When the gas-phase reaction SH → S + H is calculated with a collision-limit estimate on ωB97M(2)//PBE0-D3(BJ) (remark: not checked against measurements), the upper-limit estimate of log10(k_∞ / s⁻¹) at T = 200 °C is -23.7, the upper-limit estimate of log10(k_∞ / s⁻¹) at T = 300 °C is -16.9 and the upper-limit estimate of log10(k_∞ / s⁻¹) at T = 400 °C is -12.1.
When the 8-cation-layer free-standing (100) slab of NaCl-type MgO (Fm-3m) (2×2 cell, with 4 HF taken up on each face per 35 Å² cell) is calculated with one-shot HSE06 on r²SCAN+rVV10 orbitals and geometries (remark: not checked against measurements; it may have no barrier to the lower form; only metastable), the surface energy (mean of both faces, relative to the crystal and free HF at 0 K) is -1.30 J m⁻², the energy relative to the bulk rock salt (Fm-3m) phase and free HF at 0 K is -178.3 meV per cation and the E_ads per HF on the clean slab (negative if exothermic) is -1.249 eV.
When wurtzite Zn₀.₆₇Mg₀.₃₃O:Y with 8.33% cation-site substitution and 4.17% of cation sites vacant for charge compensation (stress-free, one quasi-random Zn26Mg16Y4O48 cell, single domain) is calculated with HSE06 (remark: not checked against measurements), the 33 component of the piezoelectric stress tensor e is 1.40 C/m2, the 31 component of the piezoelectric stress tensor e is -0.75 C/m2, the 15 component of the piezoelectric stress tensor e is -0.54 C/m2 and the piezoelectric stress constant e31,f of a clamped thin film is -1.55 C/m2.
When the gas-phase dissociative electron attachment e⁻ + Zr(SH)4 → Zr(SH)3 + SH⁻ is calculated with PBE0-D3(BJ)//ωB97X-D3(BJ) (remark: not checked against measurements), the 0 K thermochemical limit for the reaction is 1.60 eV.